DFT results

MgRuZn4 in Immm, #71 by DFT-r2SCAN => electric field gradient V_zz at Mg -2.93 ×10²¹ V/m², Mg quadrupolar asymmetry parameter η_Q 0.39, abs(C_Q) for Mg 14.1 MHz, highest-frequency Mg NQR line 4.11 MHz, electric field gradient V_zz at Ru 3.55 ×10²¹ V/m², Ru quadrupolar asymmetry parameter η_Q 0.63
Ba5Ge2As in I4/mcm, #140 by DFT-r2SCAN => number of electrons outside the atoms per formula unit 0.17